Calculated properties

rev-vdW-DF2 predicts that Ge2S3H2 in R-3 (+0.75% biaxial strain in the (0001) plane) has a theoretical E_gap of 2.06 eV.

PBEsol gives Ba3TiO5 in P-43m (remark: doubtful) a harmonic mean of the directional hole effective masses of 1.085 m_0.

SevenNet-l3i5 (machine-learned potential) gives La2Y4Li5Cu in I4/mmm (remark: without LO-TO splitting) an ω_max(Γ) of 277 cm⁻¹.

HSE06 predicts that Na2MnSiSe4 in P-4 (-0.5% biaxial strain in the (100) plane) has a theoretical E_gap of 2.88 eV.